Computed values

Formula; Symmetry; Case; Method; Remark; Result
Sr2Dy2CuAuTe3Se3; P21/m; -; r2SCAN+rVV10; -; "calculated density 7.04 g cm⁻³; energy above the convex hull of competing phases 37 meV per atom"
ScCu3Ga2; P-3m1; -; r2SCAN; -; "calculated density 7.13 g cm⁻³; energy above the convex hull of competing phases 49 meV per atom; cohesive energy per atom 3.87 eV/atom; density of states at the Fermi energy 0.43 per eV per atom"
MgAl10O16; R3m; -; r2SCAN, from the elastic constants; -; "vL (polycrystal) 9.92 km s⁻¹; vt (polycrystal) 5.57 km s⁻¹; Debye temperature θD calculated from elastic constants 866 K"
pyrite FeS2; Pa-3; -; HSE06; -; calculated bandgap 2.23 eV
Ge3TeSe2; P3m1; temperature: 600, bands: hse06, carriers: electrons, doping: 19; strained cells' levels (r2SCAN, without spin-orbit coupling); -; deformation potential constant E1 for electrons 2.9 eV
half-Heusler ZrPdPb; -; -; G0W0 with spin-orbit coupling; -; calculated bandgap 0.55 eV
Bi2MnTiO6; P21; -; r2SCAN+U; with spin-orbit coupling; energy above the convex hull of competing phases 34 meV per atom
MgAg3; P4/mmm; -; r2SCAN; -; K0 88 GPa